First-principles data

[LDA] In4NSb3 (No. 25): electronic DOS in a window of about ±0.4 eV centered on the Fermi energy = 0.203 states/eV per atom